With DFT-HSE06, we obtain for the ordered SrMg$_{0.5}$Zn$_{0.5}$(110) surface (P4/mmm) (5.5 Å thick layer) (remark: doubtful) a density of states within about 0.2 eV of the Fermi energy of 0.714 states/eV per atom.